Calculated properties

crystal & symmetry & system & method & remark & result & measured \\
\hline
cubic TiN(100) contact on tetragonal HfO₂(100) & - & - & r²SCAN+rVV10 with HSE06 band edges & this method failed a lab check: a barrier's change between two metals on one substrate & electron barrier 1.90 eV; hole barrier 4.40 eV & TiN on HfO2: Schottky barrier for electrons = 2.6 eV (polycrystalline ALD film); TiN on HfO2 (monoclinic): Schottky barrier for holes = 3.7 eV (film, insulator valence band maximum below TiN Fermi level, synchrotron valence band photoemission) \\
cubic Pd(111) contact on trigonal Ba₅Ta₄O₁₅(0001), fit 2 & - & - & r²SCAN+rVV10 with HSE06 band edges & this method failed a lab check: a barrier's change between two metals on one substrate & electron barrier 1.57 eV; hole barrier 2.78 eV & - \\
NiW on amorphous Al2O3 & - & - & r²SCAN & a learned potential made the glass & work function of the parted electrode 4.45 eV; unrelaxed work of separation 1.86 J/m² & - \\
IrSi/CdTe(110) metal-semiconductor junction & - & - & r²SCAN with HSE06 band edges & this method failed a lab check: a barrier's change between two contacts on one III–V crystal; this method failed a lab check: a barrier's change between two nitrides or other such compounds on Si or Ge & electron barrier 0.155 eV; hole barrier 1.09 eV & - \\
cubic NaBr(100)/cubic GeTe(100) stack & - & - & r²SCAN+rVV10 & - & work of separation 0.369 J/m²; shortest distance across 3.25 Å; interface dipole -0.363 eV & - \\
cubic Au(111)/rhombohedral NdAlO₃(0001) stack, fit 4 & - & - & r²SCAN+rVV10 & - & shortest distance across 2.31 Å; interface dipole 1.15 eV & - \\
Nd₂ScSi₂ & P4/mbm, no. 127 & (221) surface plane & r²SCAN & - & surface energy 1.3 J/m2 & - \\
orthorhombic Ba₂ZnAs₂(010) deposited on tetragonal HfO₂(101) & - & - & r²SCAN+rVV10 with HSE06 band edges & - & valence offset (film less substrate) 3.63 eV; conduction offset (film less substrate) -1.56 eV & - \\
cubic BaZrO₃(100) deposited on cubic SrZrO₃(100) & - & - & r²SCAN+rVV10 with HSE06 band edges & - & valence offset (film less substrate) -0.0463 eV; conduction offset (film less substrate) -0.216 eV & - \\
orthorhombic AlO₂H(100) deposited on cubic Si(100), fit 2 & - & - & r²SCAN+rVV10 with HSE06 band edges & - & valence offset (film less substrate) -4.16 eV; conduction offset (film less substrate) 2.57 eV & - \\
cubic YP(100)/cubic SrO(100) stack & - & - & r²SCAN+rVV10 & - & shortest distance across 2.16 Å; interface dipole 1.63 eV & - \\
TaN(101̄0) [P6̄m2] contact on cubic In₂O₃(110) & - & - & r²SCAN+rVV10 with HSE06 band edges & this method failed a lab check: a barrier's change between two metals on one substrate & electron barrier -0.492 eV; hole barrier 3.10 eV & - \\
Pmc21 AlInN2(110) [wurtzite (10-10)] on Cmcm BaPdS2(010), fit 2 & - & - & r²SCAN+rVV10 & - & work of separation 1.60 J/m²; shortest distance across 2.52 Å; interface dipole 1.83 eV & - \\
V₃Si/Si(111) metal-semiconductor junction & - & - & r²SCAN with HSE06 band edges & this method failed a lab check: a barrier's change on adding atoms & electron barrier 0.454 eV; hole barrier 0.665 eV & - \\
InₓAl₁₋ₓP (x = 0.5625)/InₓGa₁₋ₓP (x = 0.75) heterojunction grown on In₀.₇₅Ga₀.₂₅P(001) & - & - & HSE06+SOC & - & electron barrier from the first layer into the second -0.311 eV; hole barrier from the first layer into the second -0.176 eV; calculated first layer's gap 2.05 eV; calculated second layer's gap 1.57 eV & - \\
β-(InₓGa₁₋ₓ)₂O₃ (x = 0.125)/β-AlₓIn₁₋ₓGaO₃ (x = 0.5) heterojunction grown on β-In₀.₂₅Ga₁.₇₅O₃(010) & - & - & a dielectric-dependent hybrid+SOC & this method failed a lab check: barrier for holes & hole barrier from the first layer into the second -0.213 eV & - \\